Calculated properties

tetragonal Co2 Ir1 Nb1 in P4/mmm, #123, Ni incorporated on the Co sublattice (NiCo), 1 out of 16 by PBEsol → density of states within about 0.4 eV of the Fermi level 0.879 states/eV per atom
tetragonal Cr1 Pt6 Sb1 in P4/mmm, #123, neutral Pt-site vacancy (VPt) (next to 2 Cr, 8 Pt and 2 Sb), supercell size: 32 atoms by HSE06 → density of states within about 0.4 eV of the Fermi level 0.423 states/eV per atom, spin polarisation near the Fermi level 18.61 %, net spin moment of the cell 17.06 μB, largest spin moment on one atom 3.431 μB
tetragonal Nb2 Ni1 Pt1 in P4/mmm, #123, Zn incorporated on the Ni sublattice (ZnNi), 1 out of 8 by PBEsol → density of states within about 0.4 eV of the Fermi level 0.704 states/eV per atom
tetragonal Co2 Cr1 Fe1 in P4/mmm, #123, neutral Co-on-Cr antisite defect (CoCr), supercell size: 32 atoms by r²SCAN+rVV10 (remark: doubtful: the run may have ended in a false, metastable or unconverged electronic or spin state) → density of states within about 0.4 eV of the Fermi level 1.076 states/eV per atom, spin polarisation near the Fermi level -19.67 %, net spin moment of the cell 44.74 μB, largest spin moment on one atom 3.102 μB
U3Ru2NiAl3 in P31m, neutral Ru-on-U antisite, 27-atom cell by PBEsol → density of states within about 0.4 eV of the Fermi level 1.430 states/eV per atom, spin polarisation near the Fermi level 30.54 %, net spin moment of the cell 9.447 μB, largest spin moment on one atom 1.743 μB
rhombohedral Pd20 Te7 in R-3, #148 by r²SCAN → density of states within about 0.4 eV of the Fermi level 0.420 states/eV per atom
trigonal Al3 Pt2 in P-3m1, #164, Pb incorporated on the Pt sublattice (PbPt), 1 out of 18 by r²SCAN+SOC → density of states within about 0.4 eV of the Fermi level 0.161 states/eV per atom
tetragonal Al2 Ca1 Pd1 Pt1 in P4/nmm, #129, neutral Al-on-Pt antisite defect (AlPt), supercell size: 40 atoms by OFR2 → density of states within about 0.4 eV of the Fermi level 0.472 states/eV per atom
tetragonal Mo1 Rh2 Ti3 in P4/mmm, #123 by HSE06 → density of states within about 0.4 eV of the Fermi level 0.463 states/eV per atom
orthorhombic Mo5 Ti4 in Fmmm, #69 by r²SCAN → density of states within about 0.4 eV of the Fermi level 1.160 states/eV per atom
orthorhombic In1 Mg1 O4 V1 in Imma, #74, Cd incorporated on the In sublattice (Cd(In)), 1 out of 4 by PBEsol → density of states within about 0.4 eV of the Fermi level 0.410 states/eV per atom, spin polarisation near the Fermi level 99.04 %, net spin moment of the cell 7.001 μB, largest spin moment on one atom 1.600 μB
monoclinic Ga6 Mn1 Zn6 in C2/m, #12 by MVS → density of states within about 0.4 eV of the Fermi level 0.346 states/eV per atom, spin polarisation near the Fermi level -21.06 %, largest spin moment on one atom 3.210 μB